First-principles data

When an O vacancy neighboring Sc at the Zr position (V_O–Sc_Zr) in monoclinic zirconium oxide (P21/c) (charge 0, spin 1/2, on the O site with 3 Zr at a mean 2.09 Å, about C1 symmetry, nucleus: O with 2 Zr at 2.03 to 2.06 Å and 1 Sc at 2.13 Å, 3.62 Å from the atom with the most spin) is calculated with PBEsol on HSE06 geometries, the isotropic hyperfine parameter a for ¹⁷O is -7.77 MHz, the anisotropic part b of the ¹⁷O hyperfine interaction (A∥ = a_iso + 2b) is -1.89 MHz, the ¹⁷O quadrupolar coupling constant CQ is 0.78 MHz and the spin density integrated over the atom's Voronoi cell is 0.032 electrons. When Hf on Al's site next to interstitial O in alpha-Al2O3 (R-3c) (charge 0, spin 1/2, about C1 symmetry, nucleus: O with 2 O at 1.88 to 2.12 Å, 2 Al at 1.89 to 1.91 Å and 1 Hf at 2.08 Å, part of the defect, 1.88 Å from the atom with the most spin) is calculated with DD-PBE0 on HSE06 geometries (remark: this charge is never the stable one), the isotropic hyperfine parameter a for ¹⁷O is -122 MHz, the anisotropic part b of the ¹⁷O hyperfine interaction (A∥ = a_iso + 2b) is -69.8 MHz, the ¹⁷O quadrupolar coupling constant CQ is -6.13 MHz and the spin density integrated over the atom's Voronoi cell is 0.400 electrons. When interstitial O neighboring Si at the Hf position (O_i–Si_Hf) in hafnium dioxide (Pca21) (charge -1, spin 1/2, about C1 symmetry, nucleus: O with 1 O at 1.98 Å and 3 Hf at 2.03 to 2.19 Å, 1.98 Å from the atom with the most spin) is calculated with DD-PBE0 on HSE06 geometries (remark: this charge is never the stable one; the electron may be partly the host's own), the isotropic hyperfine parameter a for ¹⁷O is -60.8 MHz, the anisotropic part b of the ¹⁷O hyperfine interaction (A∥ = a_iso + 2b) is -76.2 MHz, the ¹⁷O quadrupolar coupling constant CQ is -6.48 MHz and the spin density integrated over the atom's Voronoi cell is 0.459 electrons. We ran PBEsol on HSE06 geometries on Co on Hf's site in HfZrO4 (Pc) (polar orthorhombic phase, Hf and Zr in alternate (001) planes, charge -1, spin 2, about C1 symmetry, nucleus: O with 2 Zr at 2.00 to 2.13 Å and 1 Co at 2.01 Å, 2.01 Å from the atom with the most spin) and found that its isotropic hyperfine parameter a for ¹⁷O is -13.9 MHz, its anisotropic part b of the ¹⁷O hyperfine interaction (A∥ = a_iso + 2b) is -5.10 MHz, its ¹⁷O quadrupolar coupling constant CQ is -2.86 MHz and its spin density integrated over the atom's Voronoi cell is 0.137 electrons.